Simulation summary

HSE06 on r²SCAN+rVV10 geometries predicts that a freestanding (001)-oriented Hf$_{0.5}$Zr$_{0.5}$O$_{2}$ thin film 4 cation layers thick, cut from the ferroelectric orthorhombic Pca2_1 phase (2 H$_{2}$O adsorbed per side and 1 H⁺ moved to the negative side from the positive side for every 26 Å², alternately stacked Hf and Zr planes, polar direction parallel to c) (remark: not checked against measurements; sensitive to the arrangement of H) has an electron potential energy in vacuum outside the positive polar surface minus that outside the negative one of 0.49 eV.

LDA on r²SCAN+rVV10 geometries predicts that a freestanding (111)-oriented ZrO$_{2}$ thin film 5 cation layers thick, cut from the ferroelectric orthorhombic Pca2_1 phase (1 adsorbed H$_{2}$O per face in a 46 Å² cell, negative face given 1 H⁺ taken from the positive face, polar direction c) (remark: not checked against measurements; sensitive to the arrangement of H) has an electron potential energy in vacuum outside the positive polar surface minus that outside the negative one of 0.06 eV.

r²SCAN+rVV10 gives a free-standing (001) film of 6 cation layers cut from polar orthorhombic (Pca21) HfO2 (polar axis c, at +1.5% biaxial strain, with 1 × (OH⁻ added on the positive face and H⁺ added on the negative face) per 27 Å² cell) (remark: not checked against measurements; sensitive to the arrangement of H) an electron potential energy in vacuum outside the positive polar surface minus that outside the negative one of 0.28 eV.